Calculated properties

Cu₈S₉Sn₂ [P1] by r2SCAN → calculated band gap 0.0 eV
Cu₁₆HHf₈Si₁₆ [Pmm2], non-spin-polarized by r2SCAN → calculated band gap 0.0 eV
BrLaO₂Pb [Cmcm] by r²SCAN+rVV10 → calculated band gap 3.3 eV
YSiAs2F13 [P1] by HSE06 → calculated band gap 7.0 eV
CO₂Ti₂ [P-3m1] by HSE06 → calculated band gap 0.8 eV
plumbous iodide [Fm-3m] by r²SCAN+rVV10 → calculated band gap 1.9 eV; vs experiment: PbI2 (P-3m1): band gap = 2.3 eV
ordered Ga₀.₉₃₇₅Al₀.₀₆₂₅O₂H [P2] by HSE06 → calculated band gap 5.3 eV
Ni7B2 [C2/c] by r2SCAN → calculated band gap 0.0 eV